Computed values

Crystal	Space group	Case	Method	Remark	Result
α-molybdenum disilicide	I4/mmm, tetragonal	substitutional Ru on the Mo site	PBEsol	not checked against measurements	formation energy relative to the unstrained crystal at -1.5% hydrostatic volume strain -39 meV; formation energy relative to the unstrained crystal at +1.5% hydrostatic volume strain 36 meV; ΔE$_{f}$ at -2% biaxial strain in the (001) plane -28 meV; ΔE$_{f}$ at +2% biaxial strain in the (001) plane -15 meV; formation energy change ΔE$_{form}$ (uniaxial stress ∥ [100], -1% strain) -10 meV; formation energy change ΔE$_{form}$ (uniaxial stress ∥ [100], +1% strain) -8 meV
HCOOH adsorbed on bare monoclinic WO3(001)	-	coverage 0.92 per nm², intact	r²SCAN+rVV10	-	net Bader charge of the adsorbate 0.05 e; VL shift upon adsorption -0.56 eV
the gas-phase dissociative electron attachment e⁻ + AlCl2(OEt) → AlCl2⁻ + OEt	-	-	CCSD(T)//ωB97X-D3(BJ)	not checked against measurements; a structure keeps a stray imaginary mode	thermodynamic threshold energy at 0 K 2.58 eV
V_O–H complex near the a-SiO$_{2}$/a-InGaZnO$_{4}$ interface, model 2	-	0.5 Å into the amorphous InGaZnO4 from interface 2	HISS	one site in one model; the defect moves or rebonds away from this site; a lower structure may be missing; the passivant doesn't stay bonded at the defect; includes a wider rearrangement of the stack; not checked against measurements	ΔE of the passivation reaction with H$_{2}$ molecules as reference, E$_{F}$ = midgap of a-InGaZnO$_{4}$ (ΔE < 0 exothermic) -1.48 eV
gas-phase reaction Zr(nPr)(OMe)3 → ZrH(OMe)3 + propene	-	-	transition-state theory on PBE0-D3(BJ)	not checked against measurements	log10(k∞/s⁻¹) at 200 °C -1.5; log10(k∞/s⁻¹) at 300 °C 1.1; log10(k∞/s⁻¹) at 400 °C 2.9
gas-phase dissociative attachment (e + Fe(C$_{2}$H$_{4}$)(CO)$_{4}$ → C$_{2}$H$_{4}$ + Fe(CO)$_{4}$⁻)	-	-	r²SCAN-D4//ωB97X-D3(BJ)	not checked against measurements; the double hybrid and the other functionals disagree	thermodynamic threshold energy at 0 K -1.20 eV
β-Si$_{3}$N$_{4}$(0001) surface terminated with 6.0 NH$_{2}$ and 6.0 NH per nm²	-	band of the bend of NH bonded to Mo and N (the lower in wavenumber of 2 such; one mode per cell) at the reacting site after the step N-MoF5* + N2H4 → N-MoF4(NHNH2)* + HF (earlier: MoF6 binds at N-H and loses F as HF; one surface proton had also moved), 1.5 nm² cell	r²SCAN+rVV10	not checked against measurements; the product may have lower forms; less sure, as it couples to atoms that were held	I$_{IR}$ per cell (E ⊥ surface) 20 km/mol
isolated W adatom on W(110) with in-surface Si at a concentration of 1/4 ML	-	-	RPBE	not checked against measurements; the added element's arrangement is assumed	activation energy for adatom hopping along the easiest direction 1.309 eV; E$_{a}$ for exchange with a surface atom 0.502 eV
0.25 ML O(hcp)/Ru(0001)-(2×2)	-	Cl atom (bonded to Hf, and to Ru of the surface; one of 2 alike) of intact adsorbed HfCl4, coverage 0.99 per nm²	PBEsol ΔSCF on r²SCAN+rVV10 geometries	not checked against measurements	chemical shift of the chlorine 2p3/2 binding energy relative to chlorine bonded to hafnium in HfCl$_{4}$ vapour, corrected by adding the work function of the adsorbate-free surface -2.19 eV
gas-phase dissociative ionization e⁻ + Ga(O)Me → GaO⁺ + CH3 + 2 e⁻	-	-	B2GP-PLYP-D3(BJ)//ωB97X-D3(BJ)	not checked against measurements	thermodynamic threshold energy at 0 K 12.95 eV
silicon-I	-	complex of an interstitial H atom and substitutional Au, charge 0, spin 1, about Cs symmetry, nucleus: Si with 3 Si at 2.33 to 2.35 Å and 1 Au at 2.48 Å, 2.48 Å from the atom with the most spin, mean of 2 alike	HSE06	the ground state is unsure; the isotropic part lacks core polarization	²⁹Si principal hyperfine coupling constant (smallest in magnitude) -44.3 MHz; ²⁹Si principal hyperfine coupling constant (intermediate in magnitude) -45.2 MHz; largest-magnitude principal value of the ²⁹Si hyperfine tensor -96.3 MHz
the reaction CH3CH* → CH3* + CH* on Si-terminated MnP-type RhSi(011) (axes b < a < c)	-	-	optB88-vdW//rev-vdW-DF2	the same calculation in rev-vdW-DF2 missed its lab check	activation energy (E$_{a}$) relative to the adsorbed reactant state 2.09 eV